First-principles data

Au3 I4 Tl1 [P-1]
functional: r2SCAN+rVV10
density: 8.00 g/cc
atomization energy per atom: 2.63 eV/atom